Simulation summary

the reaction CCHC(O)CHCCHC* → CCHCCHCO* + CHC* on Ru(0001)
functional: RPBE//rev-vdW-DF2
remark: not checked against measurements
reaction energy E_rxn, non-interacting separate adsorbates: 0.10 eV

the aqueous equilibrium [Ge(H2PO4)(OH)3(H2O)] ⇌ [Ge(HPO4)(OH)3]⁻ + H2O + H⁺, ligand, in any protonation state: phosphate
functional: LC-ωPBE-D3(BJ)/SMD//B3LYP-D4 with no outer waters and a literature proton hydration energy
remark: the same calculation in ωB97M-V/SMD missed its lab check; the method's mean absolute error on like measurements is 4.1 log units
acid dissociation exponent at 25 °C: -0.5

OH on H-terminated Si(111), all top-layer Si dangling bonds capped by H, coverage 0.87 per nm², intact
functional: r2SCAN+rVV10
remark: not checked against measurements; a bond of the surface opens
adsorption energy (negative if bound): -2.11 eV

Rh (#225), single vacancy
functional: r²SCAN
remark: not checked against measurements
ΔV_m: 3.0 Å³
Vineyard attempt frequency: 25 THz
modulus of the transition state's imaginary vibrational frequency: 2.9 THz

gas-phase cleavage of the parent ion SbClBr₂⁺ into the fragment ion SbClBr⁺ and atomic Br
functional: ωB97M-V//ωB97X-D3(BJ)
remark: not checked against measurements
0 K dissociation energy: 0.95 eV

nitrogen substituting for oxygen in amorphous indium gallium oxide with In:Ga = 3:1, Fermi level at the conduction band minimum, against ½N2 and ½O2
functional: r²SCAN
remark: a learned potential made the glass; not checked against measurements, and a related check on crystals missed; a single hole may be bound too weakly
root-mean-square deviation of the formation energy from its site average, charge 0: 0.17 eV

RuAl (Pm-3m), in compression along [100], other stresses relaxed
functional: r²SCAN
remark: past the first instability in r2SCAN
smallest eigenvalue ρv² of the acoustic tensor under 18% compressive strain: -7.0 GPa
smallest eigenvalue ρv² of the acoustic tensor under 19% compressive strain: -130.8 GPa

wurtzite Zn₀.₆₇Mg₀.₃₃O with 2.08% uncompensated vacancies on the oxygen sublattice, stress-free, one quasi-random Zn32Mg16O47 cell, single domain
functional: LDA
remark: not checked against measurements
C11: 206 GPa
C12: 120 GPa
C13: 109 GPa
C33: 200 GPa
C44: 42 GPa

the reaction TiF2* + H* → TiF* + HF* on N/Ti-terminated TiN(100)
functional: RPBE//rev-vdW-DF2
remark: freeing the products takes more than this barrier; a reactant or product has no intact minimum
activation energy relative to the separately adsorbed reactants: 2.25 eV

gas-phase ion-pair formation e⁻ + Ir(iPr-amd)(CO)2 → Ir(CO)2⁻ + iPr-amd⁺ (rearranged) + e⁻, iPr-amd: N,N'-diisopropylacetamidinato
functional: B2GP-PLYP-D3(BJ)//ωB97X-D3(BJ)
remark: not checked against measurements
thermochemical reaction threshold ΔE(0 K): 7.90 eV

gas-phase reaction SiCl3(CH2CH2CH3) + Si(NH2)3 → SiCl2(CH2CH2CH3) + SiCl(NH2)3, second reactant: a molecular model of a K centre, which is a threefold Si with an unpaired electron; surface modeled: silicon nitride
functional: ωB97X-D3(BJ)
length of the reacting Si–Cl bond in the first reactant: 2.04 Å
Mayer bond order (MBO) of the reactive Si–Cl bond in the first reactant: 1.20
first reactant's Hirshfeld charge on silicon: 0.36 e

β-Si3N4(0001) with 6.0 NH2 and 6.0 NH per nm², surface N atom (bonded to 2 H and Si, and to B of the adsorbate; donating an H bond to N; level with the adsorbate-free surface's top heavy atom) beside intact adsorbed BH3, coverage 0.67 per nm²
functional: HSE06 ΔSCF on r2SCAN+rVV10 geometries
remark: its lab check passed, but had no case like this
nitrogen 1s ionisation energy referred to the adsorbate-free surface's vacuum level after calibration against a single measured line: 403.36 eV
N 1s binding energy shift relative to the substrate peak: 2.93 eV

(Ca, Ge)-codoped w-GaN with Ca on 8.33% and Ge on 8.33% of cation sites, stress-free, one quasi-random Ga40Ca4Ge4N48 cell
functional: r²SCAN
remark: not checked against measurements
c-axis longitudinal acoustic velocity with piezoelectric stiffening: 7.68 km/s

isolated Pd⁰–Pt⁰ atom pair, lowest electronic state found, relative to the separate atoms
functional: scalar-relativistic LDA
remark: not checked against measurements; lacks spin-orbit coupling, which matters here
energy relative to the separated atoms at R = 1.8 Å: 2.107 eV
energy relative to the separated atoms at R = 2 Å: -2.035 eV
energy relative to the separated atoms at R = 2.2 Å: -3.252 eV

zincite (ZnO), Cd substituting for Zn, neutral
functional: HSE06 (partly with r2SCAN force constants) + T-matrix
remark: not checked against measurements
resonance frequency for phonon scattering: 2.3 THz

O at the Σ7(111) twist GB in fcc Cu, one solute atom per 1.16 nm²
functional: r²SCAN
remark: only its sign was checked against measurements
Rice-Wang change in cleavage work per impurity atom (negative when embrittling), impurity at its minimum-energy site on either cleaved surface: -1.10 eV
ΔW_sep (solute at its lowest-energy fracture-surface site): -0.15 J/m²

nonpolar o-phase (Pbcn) ZrO₂ (111) film with 5 layers of metal ions and vacuum on both sides, indexed on a 5.0 × 5.6 × 5.2 Å cell, with 2 × (O replaced by NH) on each face per 48 Å² cell
functional: one-shot HSE06 on r2SCAN+rVV10 orbitals and geometries
remark: not checked against measurements; the Pbcn crystal isn't quite a minimum; it may have no barrier to the lower form; only metastable
γ_surf (mean of both faces, relative to the crystal and free NH3 and H2O at 0 K): 2.0 J/m²
E_rel w.r.t. bulk monoclinic P21/c, NH₃(g) and H₂O(g) at 0 K: 724.8 meV per cation
reaction energy relative to the bare film per O replaced by NH, with NH₃ consumed and H₂O released (negative if favorable): 1.247 eV

bare Mo(110), N atom (in C4H12NSi; bonded to 2 C and Si, and to Mo of the surface) of reacted SiMe3(NMe2) (split into C4H12NSi (on Mo) and CH3 (on Mo)), coverage 0.89 per nm²
functional: PBEsol ΔSCF on r2SCAN+rVV10 geometries
remark: not checked against measurements; other products may be lower
N 1s BE shift from N attached to 2 C and one Si in TMSDMA vapor, after addition of the adsorbate-free substrate's work function: 0.13 eV

Ta₄N₅ (#87), migration of the Cu interstitial
functional: RPBE on r2SCAN geometries
remark: not checked against measurements; a lower path may be missing
activation energy for migration in the [001] direction: 4.04 eV
upper bound on the migration barrier for three-dimensional diffusion: 4.51 eV
formation energy of the highest transition state for Cu migration, referenced to bulk Cu: 6.76 eV

the gas-phase dissociative electron attachment e⁻ + MoCl4(NEtMe) → MoCl3(NEtMe)⁻ + Cl
functional: PBE0-D3(BJ)//ωB97X-D3(BJ)
remark: not checked against measurements
thermochemical reaction threshold ΔE(0 K): 0.31 eV

isolated Ga⁰–Te⁰ atom pair, lowest electronic state found, head-on collision, by centre-of-mass energy
functional: scalar-relativistic Hartree-Fock
remark: not checked against measurements
closest-approach distance at 1 eV: 1.960 Å
closest-approach distance at 3 eV: 1.851 Å
closest-approach distance at 10 eV: 1.651 Å
closest-approach distance at 30 eV: 1.409 Å
closest-approach distance at 100 eV: 1.126 Å
closest-approach distance at 300 eV: 0.893 Å

gaseous Te(SH)2, name: bis(sulfanyl)tellurium
functional: binary-encounter-Bethe (BEB) theory on Hartree-Fock orbitals with an ωB97M-V threshold
remark: not checked against measurements
σ_ion (total, electron impact, 70 eV): 12.9 Å²
σ_ion (total, electron impact, 100 eV): 11.9 Å²
σ_ion (total, electron impact, 200 eV): 8.72 Å²
σ_ion (total, electron impact, 500 eV): 4.80 Å²
σ_ion (total, electron impact, 1000 eV): 2.83 Å²

the reaction CCHCHCHCHC* → 2 CHCHC* on Ir(111)
functional: optB88-vdW//rev-vdW-DF2
remark: not checked against measurements
reaction energy E_rxn, non-interacting separate adsorbates: 0.59 eV

Mo₅SiB₂ (T2), r2SCAN structure
functional: HSE06 + Boltzmann transport with a constant relaxation time
remark: the same calculation in r2SCAN missed its lab check on Hall coefficients for a constant mean free path
ordinary low-field Hall coefficient R_H for B ∥ a at 295 K (negative for electrons): -0.754 ×10⁻¹⁰ m³/C
ordinary part of the weak-field Hall coefficient at 295 K for H//c (R_H < 0 if electron-like): -3.02 ×10⁻¹⁰ m³/C
orientationally averaged weak-field ordinary Hall coefficient at 295 K: -1.51 ×10⁻¹⁰ m³/C